Relaxed structures from a DFT study of these cases:
- bulk tetragonal (P42/nmc) HfO2; clamped to the polar phase's lattice in its (100) plane, pseudocubic indices, fourfold axis in the plane along the polar phase's long axis
- bulk fcc Ir; stress-free
- a shorted capacitor of tetragonal (P42/nmc) HfO2 (100) between Ir(110) electrodes; 8 cation planes thick, clamped to the polar phase's lattice, pseudocubic indices, fourfold axis in the plane along the polar phase's long axis, fcc Ir strained to fit the film, abrupt single-domain model

They can include metastable forms, forms that only their symmetry keeps from distorting, and reference structures, such as a clean host or a free molecule. Many lattices were held, and may come from another functional. Learned potentials proposed many of the starting structures, and made any amorphous part.

A periodic stack of film and electrode (48 Hf, 56 Ir and 96 O atoms), relaxed in r2SCAN+rVV10 with its third lattice vector free:
200
Lattice="5.2214 0 0 0 15.0354 0 2.6465 5.0106 31.3461" pbc="T T T"
Hf 4.958 5.055 0
Hf 2.737 7.651 0.143
Hf 0.156 9.851 0.126
O 3.716 3.671 0.844
O 1.11 13.854 0.824
O 3.208 1.127 0.883
O 0.592 1.377 0.864
O 3.757 11.238 0.966
O 1.071 6.29 1.076
O 3.724 13.805 1.273
O 1.095 3.72 1.364
O 3.721 6.23 1.495
O 4.157 8.722 1.453
O 1.525 8.778 1.503
O 1.2 11.301 1.46
Hf 5.008 12.602 2.248
Hf 2.372 4.938 2.33
Hf 4.898 2.539 2.391
Hf 2.357 14.927 2.4
Hf 2.734 10.123 2.499
Hf 5.223 7.38 2.611
O 3.891 1.069 3.429
O 1.255 1.267 3.484
O 3.331 3.598 3.489
O 0.869 13.751 3.518
O 4.262 11.238 3.582
O 1.509 6.119 3.748
O 3.434 13.696 3.714
O 0.657 3.648 3.85
O 3.514 8.83 3.907
O 4.108 6.308 3.986
O 0.875 8.491 4.049
O 1.64 11.006 3.964
Hf 4.946 15.002 4.847
Hf 2.26 2.459 4.87
Hf 5.165 9.995 5.007
Hf 2.477 12.478 5.047
Hf 5.113 5.023 5.144
Hf 2.533 7.495 5.062
O 3.341 1.119 5.962
O 0.723 1.318 6.028
O 1.379 13.821 6.095
O 3.967 3.704 6.191
O 3.601 11.248 6.221
O 4.027 13.74 6.208
O 1.424 3.743 6.281
O 0.97 11.257 6.32
O 0.969 6.227 6.383
O 1.529 8.696 6.446
O 4.144 8.781 6.373
O 3.579 6.275 6.474
Hf 2.499 14.978 7.436
Hf 5.105 2.527 7.456
Hf 2.567 10.03 7.535
Hf 5.114 12.526 7.485
Hf 2.458 4.988 7.565
Hf 5.127 7.533 7.621
O 0.949 13.841 8.614
O 4.074 16.214 8.559
O 1.479 16.349 8.6
O 3.547 13.748 8.698
O 0.91 3.752 8.765
O 3.579 3.762 8.784
O 1.513 11.278 8.776
O 4.129 11.274 8.783
O 0.967 8.71 8.941
O 3.558 8.8 8.862
O 1.507 6.187 8.955
O 4.107 6.355 9.031
Hf 5.126 15.017 9.939
Hf 2.467 2.496 9.969
Hf 2.576 12.504 10.034
Hf 5.128 4.976 10.092
Hf 2.521 7.555 10.124
Hf 5.126 10.02 10.072
O 1.538 13.847 11.113
O 3.584 16.279 11.103
O 0.99 11.285 11.236
O 4.152 13.764 11.186
O 0.973 16.313 11.175
O 1.438 3.754 11.253
O 4.048 8.806 11.35
O 3.62 11.295 11.344
O 3.982 3.822 11.38
O 5.97 6.18 11.526
O 1.397 8.718 11.463
O 3.36 6.41 11.627
Hf 5.124 2.487 12.413
Hf 2.498 10.056 12.515
Hf 2.548 15.042 12.501
Hf 5.186 12.551 12.551
Hf 2.29 5.023 12.661
Hf 4.982 7.545 12.705
O 6.113 14.053 13.512
O 1.67 11.538 13.591
O 3.532 13.709 13.646
O 4.132 16.239 13.586
O 5.922 3.851 13.698
O 3.476 8.856 13.844
O 1.537 16.421 13.815
O 6.135 8.791 14.04
O 4.298 11.311 13.983
O 3.376 3.918 14.065
O 1.322 6.226 14.071
O 3.967 6.465 14.165
Hf 5.261 15.171 14.956
Hf 2.767 12.417 15.06
Hf 2.421 2.567 15.22
Hf 4.954 4.967 15.157
Hf 2.403 7.611 15.154
Hf 5.044 9.938 15.307
O 6.459 11.24 16.096
O 1.562 13.766 16.057
O 4.19 13.822 16.103
O 3.762 16.315 16.073
O 6.373 3.789 16.19
O 3.758 8.744 16.287
O 6.334 16.257 16.485
O 3.795 11.307 16.596
O 3.767 3.844 16.712
O 5.848 6.126 16.696
O 3.239 6.394 16.694
O 6.363 8.689 16.736
Hf 5.413 12.689 17.426
Hf 2.773 14.891 17.422
Hf 2.392 10.065 17.613
Hf 4.998 17.491 17.559
Hf 2.072 5.089 17.764
Hf 4.689 7.418 17.799
O 3.717 13.375 18.44
O 6.322 14.228 18.44
O 6.527 3.327 18.554
O 3.921 9.175 18.606
O 6.213 11.18 18.583
O 3.593 16.408 18.557
Ir 3.722 6.232 20.121
Ir 6.334 6.299 20.112
Ir 6.341 10.056 20.328
Ir 3.725 17.509 20.318
Ir 3.736 10.033 20.397
Ir 3.705 13.771 20.418
Ir 6.319 13.788 20.421
Ir 6.342 17.532 20.378
Ir 5.035 4.466 21.509
Ir 2.43 8.065 21.506
Ir 2.412 4.423 21.597
Ir 5.029 8.102 21.613
Ir 2.408 11.897 21.685
Ir 5.028 11.892 21.707
Ir 2.413 15.672 21.693
Ir 5.012 15.67 21.682
Ir 3.73 6.255 23.05
Ir 6.342 6.274 23.047
Ir 3.715 9.969 23.034
Ir 6.335 9.989 23.012
Ir 3.724 17.581 23.001
Ir 6.323 17.586 23.021
Ir 3.712 13.774 23.065
Ir 6.319 13.795 23.062
Ir 2.423 4.391 24.45
Ir 5.032 4.386 24.449
Ir 2.409 8.138 24.459
Ir 5.029 8.145 24.459
Ir 2.416 11.857 24.455
Ir 5.025 11.863 24.455
Ir 2.413 15.697 24.451
Ir 5.025 15.714 24.451
Ir 3.711 13.768 25.842
Ir 6.319 13.788 25.844
Ir 3.731 6.252 25.858
Ir 6.342 6.27 25.862
Ir 3.715 9.974 25.888
Ir 6.335 9.993 25.902
Ir 3.723 17.584 25.898
Ir 6.324 17.59 25.871
Ir 2.408 11.897 27.233
Ir 5.029 11.892 27.212
Ir 2.413 15.671 27.201
Ir 5.012 15.669 27.212
Ir 2.413 4.426 27.308
Ir 5.027 8.106 27.294
Ir 5.034 4.467 27.4
Ir 2.431 8.067 27.402
Ir 3.733 10.027 28.531
Ir 3.705 13.779 28.486
Ir 6.319 13.797 28.486
Ir 6.345 17.524 28.508
Ir 6.338 10.052 28.587
Ir 3.727 17.504 28.579
Ir 3.721 6.235 28.791
Ir 6.33 6.305 28.794
O 3.598 16.379 30.322
O 6.535 18.379 30.302
O 3.913 9.195 30.354
O 6.202 11.153 30.351
O 3.714 13.324 30.465
O 6.323 14.182 30.468
Hf 7.293 5.106 31.102
Hf 4.68 7.429 31.136
Hf 5.003 17.488 31.29
